Compound	Space group	System	expt.	Functional	Remark	Result
trigonal RaGaAs (radium gallium arsenide)	No. 156	(11-20) face, film 13.1 angstroms in thickness	-	HISS	-	calculated minimum direct band gap 0.880 eV
SrCuO2	Cmcm	La substituting for Sr, 1 in 8	-	DFT-PBEsol	-	substitution energy E_sub -1.43 eV
W3Al8	-	(100) film, about 13 Å thick ({320} on the underlying tetragonal axes), with Co for the outermost Al	-	DFT-PBEsol	-	average nearest-neighbour interatomic distance 2.580 Å; z_max − z_min of the atomic positions 12.36 Å; separation between a replacement atom and the closest atom in the rest of the thin film 2.373 Å
TaNb5Mo6	Immm	(001) surface, 6.8 Å film	-	DFT-HSE06	doubtful: it includes the strain energy of another functional's geometry	specific surface energy 3.00 J m-2
orthorhombic Fe-Pt-Ni compound Fe5Pt4Ni	No. 47	-	-	EAM (force field)	without LO-TO splitting	ω_max(Γ) 258 cm-1
triclinic Fe-Pt-Ni compound Fe3Pt2Ni2	No. 2	-	-	PBEsol+DMFT	-	maximum long-time d-shell magnetic moment in the paramagnetic phase 2.334 Bohr magnetons; largest instantaneous d-shell moment m_inst 2.665 Bohr magnetons
tetragonal Fe-Co-In-Ga compound Fe2Co4InGa	No. 123	-	-	r2SCAN+SOC	-	net magnetic moment μ 1.33 μB/atom
β-quartz SiO2	-	-	SiO2 (low quartz (α-quartz), P3121): formation enthalpy = -910.9 kJ/mol (298 K)	DFT-HSE06	-	formation energy from the elements -2.97 eV/atom
PdTl2F6	Fm-3m	In substituting for Tl, 1 in 8	-	DFT-HSE06	-	calculated largest gap near EF 2.121 eV; calculated E_LUMO − E_HOMO 2.121 eV
rhombohedral LuBi3O6 (lutetium bismuth oxide)	No. 148	-	-	HSE12	-	calculated largest gap near EF 3.953 eV; calculated E_LUMO − E_HOMO 3.953 eV
rhombohedral La2RhSe (lanthanum rhodium selenide)	No. 166	(11-20) face, film 6.2 angstroms in thickness	-	DFT-PBEsol	-	specific surface energy 1.10 J m-2
Ta2MoS5Se	-	neutral tantalum vacancy in a sheet, supercell of 36 atoms	-	DFT-r2SCAN	doubtful: the average over energy may be far from the value at the Fermi level itself, and can even change the other way	density of states within about 0.4 eV of the Fermi energy 0.421 states/eV per atom
Ag4Al3	C2/m	(100) surface, 11.0 Å film	-	HSE12s	doubtful	density of states within about 0.2 eV of the Fermi energy 0.378 states/eV per atom
orthorhombic CdAt2	No. 43	-	-	HISS+SOC	-	harmonic average of the effective mass of holes over crystal directions 0.280 mₑ
orthorhombic W-Pd compound WPd2	No. 71	(100) face, film 6.9 angstroms in thickness	-	DFT-PBEsol	-	specific surface energy 2.79 J m-2
CaPo	Fm-3m	-	-	PET-MAD-S 1.6 (machine-learned potential)	-	bulk elastic modulus 38 GPa
monoclinic KReO4 (potassium rhenium oxide)	No. 15	strontium-for-potassium substitution, 1 of 4 replaced	-	LAK	doubtful: it includes the strain energy of another functional's geometry	substitution energy E_sub -1.70 eV
titanite-type CaGe2O5	C2/c	Nb substituting for Ge (6-fold site), 1 in 8	-	vdW-DF2	-	M_tot per cell 0.944 Bohr magnetons; maximum atom-resolved spin moment 0.662 Bohr magnetons
Nb-Pt compound NbPt	-	(100) surface slab, slab thickness of about 9 Å	-	SCAN+rVV10	-	calculated VBM–CBM gap 0.00 eV
trigonal Hf2TaS4Se2	No. 164	arsenic-for-sulfur substitution (site 2 of 2), 1 of 16 replaced	-	rVV10	doubtful	substitution energy E_sub 2.56 eV
CuS2C2O6F6	P-1	sheet, 2 layers	-	r2SCAN+D3(BJ)	-	average nearest-neighbour interatomic distance 1.424 Å; z_max − z_min of the atomic positions 18.30 Å; mean spacing of neighbouring layers 10.38 Å
rhombohedral CaLaAsSe	No. 160	(11-20) face, film 8.6 angstroms in thickness	-	DFT-r2SCAN	-	specific surface energy 0.99 J m-2
orthorhombic Ru-Co-Ni compound RuCo4Ni3	No. 25	-	-	DFT-r2SCAN	doubtful	bulk elastic modulus 217 GPa
orthorhombic Na2HgBr4 (sodium mercury bromide)	No. 65	neutral bromine vacancy (4-fold site), 28 atoms per supercell, pure elements as reference	-	rMS-RPBEl	doubtful: it includes the strain energy of another functional's geometry	E_f 1.81 eV
VPd3	P63/mmc	-	-	DFT-HSE06	doubtful: the cells may be in different spin or electronic states, so their differences needn't come from the stated change	net magnetic moment μ 0.49 μB/atom
CaNiGa6	P4/mmm	In substituting for Ga (9-fold site), 1 in 24	-	HISS	-	density of states within about 0.4 eV of the Fermi energy 0.217 states/eV per atom
monoclinic HfO2	-	(100) face, film 10.0 angstroms in thickness	bulk HfO2 (monoclinic, P21/c): band gap = 6.0 eV (approximate)	DFT-r2SCAN	-	calculated VBM–CBM gap 4.21 eV
tetragonal InAl4PSb4	No. 82	-	-	DFT-r2SCAN	-	lattice parameter along the a axis 9.630 Å; c-axis length 6.102 Å
cubic La-Ni-Sn compound La6NiSn2	No. 225	(111) face, film 11.7 angstroms in thickness	-	DFT-HSE06	doubtful: it includes the strain energy of another functional's geometry	specific surface energy 0.66 J m-2
orthorhombic Ba-Pt-Pd-Al compound BaPtPdAl2	No. 67	-	-	DFT-HSE06	doubtful: it includes the strain energy of another functional's geometry	formation energy from the elements -0.91 eV/atom
cubic Ta-W-Mo compound TaW2Mo	No. 225	(110) face, film 6.7 angstroms in thickness	-	DFT-r2SCAN	-	density of states within about 0.2 eV of the Fermi energy 0.973 states/eV per atom
tetragonal NaAlSe2 (sodium aluminum selenide)	No. 140	(100) face, film 11.3 angstroms in thickness	-	DFT-HSE06	-	ionization potential (IP) 6.73 eV